DFT results

At the r2SCAN+D3(BJ) level, KScO2 (11-20) [P6_3/mmc] (t_film = 6.4 Å) shows a valence band maximum below the vacuum level of 3.87 eV.

At the PBEsol level, cesium metavanadate (010) [Pbcm] (t_film = 12.1 Å) shows a valence band maximum below the vacuum level of 5.98 eV.

According to PBEsol, Ca3STe2 (10-10) [P6_3/mmc] (t_film = 11.0 Å) (remark: doubtful: the cells may differ in a second way, such as a distortion that only some of them made, so their differences needn't come from the stated change) has a valence band maximum below the vacuum level of 4.02 eV.

At the r2SCAN+D3(BJ) level, a two-dimensional structure of AgNCO [P2_1/m] (1 layer thick) shows a valence band maximum below the vacuum level of 7.29 eV.

According to LDA, a (001) film of FeF2 (about 10 Å thick, with Br for the outermost F) has a valence band maximum below the vacuum level of 5.71 eV.

At the r2SCAN level, FrAsSe3 (100) [P2_1] (t_film = 14.8 Å) shows a valence band maximum below the vacuum level of 4.04 eV.

According to HSE06, BaHAt (100) [P4/nmm] (t_film = 11.8 Å) has a valence band maximum below the vacuum level of 5.08 eV.

According to HISS+SOC, BaAuSbSe3 (010) [P2_1/m] (t_film = 6.1 Å) (remark: doubtful: this k-mesh is coarse for a metal) has a valence band maximum below the vacuum level of 5.35 eV.

According to LDA, the (001) surface of MgZnS2 [Pnma] (13.7 Å film) has a valence band maximum below the vacuum level of 5.69 eV.

According to LDA, RbCdGeAs2 (001) [P-1] (t_film = 12.2 Å) has a valence band maximum below the vacuum level of 4.23 eV.

At the PBEsol level, MgCd3STe3 (11-20) [P3m1] (t_film = 8.9 Å) shows a valence band maximum below the vacuum level of 5.49 eV.

At the HSE06 level, SrFeO6I (11-20) [P312] (t_film = 7.8 Å) (remark: not the ground state) shows a valence band maximum below the vacuum level of 7.05 eV.

At the LDA level, RbAuSeS2 (100) [C2/c] (t_film = 12.1 Å) (remark: doubtful: the cells may differ in a second way, such as a distortion that only some of them made, so their differences needn't come from the stated change) shows a valence band maximum below the vacuum level of 5.13 eV.

At the r2SCAN level, YSc2N3 (100) [Pmmn] (t_film = 8.1 Å) shows a valence band maximum below the vacuum level of 2.82 eV.

At the HSE06 level, Sn2Ge3Te5 (010) [Cm] (t_film = 4.3 Å) shows a valence band maximum below the vacuum level of 4.57 eV.

At the HSE06 level, Ga2Al2N3P (11-20) [R3m] (t_film = 8.2 Å) shows a valence band maximum below the vacuum level of 4.94 eV.

At the r2SCAN level, Sn2Ge3Se2Te3 (11-20) [R3m] (t_film = 8.3 Å) shows a valence band maximum below the vacuum level of 4.92 eV.

According to HSE06, the (11-20) surface of MgCdSeTe [R3m] (6.6 Å film) has a valence band maximum below the vacuum level of 6.05 eV.

At the PBEsol level, a two-dimensional structure of Pd3NiSe8 [C2/m] (1 layer thick) shows a valence band maximum below the vacuum level of 5.29 eV.

At the optB88-vdW level, CsAuSe2S (001) [C2/c] (t_film = 7.0 Å) shows a valence band maximum below the vacuum level of 4.97 eV.

According to HSE06@PBE, 2H-gallium phosphide (11-20) (t_film = 3.8 Å) has a valence band maximum below the vacuum level of 6.25 eV. Measurements on GaP (F-43m) find an ionisation energy of 5.86 eV.

At the LAK level, CdPbO3 (0001) [R-3] (t_film = 10.0 Å) shows a valence band maximum below the vacuum level of 6.44 eV.

At the r2SCAN+D4 level, LiHTe (110) [Pmc2_1] (t_film = 3.7 Å) shows a valence band maximum below the vacuum level of 5.48 eV.

At the rMS-RPBEl level, silver gallium telluride (11-20) [R3m] (t_film = 4.4 Å) shows a valence band maximum below the vacuum level of 5.47 eV.